With DFT (PBE), we obtain for AgCuHgI4 in No. 16 (+2.4% biaxial strain in the (100) plane) an E_strained − E_unstrained of 1.872 meV per atom and a mean in-plane normal stress in the tension-positive convention of 0.343 GPa. Calculations on ReSSe in No. 164 (+1% biaxial strain in the (0001) plane) with PBE+D3(BJ) (remark: doubtful) yield an E_strained − E_unstrained of 1.683 meV per atom. With PET-OMAD-S (machine-learned potential), we obtain for NiCu5 in No. 12 (+2% biaxial strain in the (001) plane, other dimensions held) an E_strained − E_unstrained of 10.01 meV per atom and a mean in-plane normal stress in the tension-positive convention of 6.863 GPa. Calculations on cubic Ag2O in No. 224 (-0.5% biaxial strain in the (001) plane) with DFT (PBEsol) yield an E_strained − E_unstrained of -0.007 meV per atom and a mean in-plane normal stress in the tension-positive convention of -0.011 GPa. With DFT (PBE), we obtain for WO3 in No. 113 (-0.75% biaxial strain in the (001) plane) an E_strained − E_unstrained of 1.074 meV per atom and a mean in-plane normal stress in the tension-positive convention of -1.575 GPa. Calculations on Ge11Si in No. 8 (-0.5% biaxial strain in the (010) plane) with DFT (PBEsol) yield an E_strained − E_unstrained of 0.631 meV per atom and a mean in-plane normal stress in the tension-positive convention of -0.835 GPa. Calculations on Cd2Zn2S3Se in No. 156 (-1.5% biaxial strain in the (0001) plane) with DFT (PBEsol) yield an E_strained − E_unstrained of 3.811 meV per atom and a mean in-plane normal stress in the tension-positive convention of -1.659 GPa. Calculations on In3GaN3As in P3m1 (+1.5% shear strain between [0001] and [11-20]) with DFT (PBEsol) yield an E_strained − E_unstrained of 0.179 meV per atom and a shear component of the stress tensor of 0.277 GPa. With PET-OMat-S (machine-learned potential), we obtain for a sheet of W2SSe3 (+2% uniaxial strain in its plane, at right angles to a shortest lattice vector) an E_strained − E_unstrained of 4.184 meV per atom and a 2D uniaxial stress σ (positive in tension) of 2.136 N/m. Calculations on WMo3N4 in No. 164 (-2.25% uniaxial strain along [0001], other dimensions held) with DFT (r2SCAN) (remark: doubtful) yield an E_strained − E_unstrained of 13.41 meV per atom. Calculations on a sheet of HfSe2 (+2.4% uniaxial strain in its plane, at right angles to a shortest lattice vector, other dimensions held) with DFT (PBEsol) yield an E_strained − E_unstrained of 4.825 meV per atom and a 2D uniaxial stress σ (positive in tension) of 1.659 N/m. Calculations on Y3ScCu4 in No. 229 (-3% biaxial strain in the (001) plane) with DFT (r2SCAN) (remark: doubtful) yield an E_strained − E_unstrained of 12.98 meV per atom. Calculations on Ba2CaWO6 in No. 87 (-4.5% biaxial strain in the (110) plane) with DFT (PBEsol) yield an E_strained − E_unstrained of 58.06 meV per atom and a mean in-plane normal stress in the tension-positive convention of -15.23 GPa. With PBE+D3, we obtain for AlGaF6 in No. 148 (+0.75% biaxial strain in the (0001) plane) an E_strained − E_unstrained of 0.205 meV per atom and a mean in-plane normal stress in the tension-positive convention of 0.393 GPa. With MACE-MPA-0 (machine-learned potential), we obtain for TaNbP2 in No. 44 (+1% uniaxial strain along [010]) an E_strained − E_unstrained of 1.419 meV per atom and a tension-positive uniaxial stress of 2.921 GPa. With DFT-LDA, we obtain for Cs2ZrF4Br2 in No. 123 (+1% uniaxial strain along [001]) (remark: doubtful: it includes the strain energy of another functional's geometry) an E_strained − E_unstrained of 2.579 meV per atom. With PET-MAD-S 1.6 (machine-learned potential), we obtain for HfZrTi2O8 in No. 21 (-3% uniaxial strain along [010]) an E_strained − E_unstrained of 4.756 meV per atom and a tension-positive uniaxial stress of -3.940 GPa. Calculations on MgZnO2 in No. 160 (-1.2% biaxial strain in the (0001) plane) with rigid-ion Morse (force field) yield an E_strained − E_unstrained of 2.546 meV per atom and a mean in-plane normal stress in the tension-positive convention of -2.898 GPa. With DFT (PBE), we obtain for NaAgSe in No. 129 (+1.5% biaxial strain in the (001) plane, other dimensions held) an E_strained − E_unstrained of 2.356 meV per atom and a mean in-plane normal stress in the tension-positive convention of 1.068 GPa. Calculations on NaCuSe in No. 129 (+2.4% biaxial strain in the (110) plane, other dimensions held) with PET-MAD-S 1.6+D3(BJ) (machine-learned potential) yield an E_strained − E_unstrained of 6.588 meV per atom and a mean in-plane normal stress in the tension-positive convention of 2.260 GPa. Calculations on Ba2NbSnO6 in No. 123 (+1.5% biaxial strain in the (001) plane) with MACE-MPA-0 (machine-learned potential) yield an E_strained − E_unstrained of 4.987 meV per atom and a mean in-plane normal stress in the tension-positive convention of 3.502 GPa. Calculations on Mg6CdZnO8 in No. 10 (+0.5% biaxial strain in the (010) plane) with DFT (PBEsol) yield an E_strained − E_unstrained of 0.378 meV per atom and a mean in-plane normal stress in the tension-positive convention of 1.649 GPa. With SevenNet-0+D3(BJ) (machine-learned potential), we obtain for ZrTiS4 in No. 164 (+2% biaxial strain in the (0001) plane) an E_strained − E_unstrained of 7.296 meV per atom and a mean in-plane normal stress in the tension-positive convention of 2.887 GPa. With EAM (force field), we obtain for Fe3Pt3Pd2Ni4 in No. 25 (+1.12% shear strain between [010] and [100]) an E_strained − E_unstrained of 0.369 meV per atom and a shear component of the stress tensor of 0.842 GPa.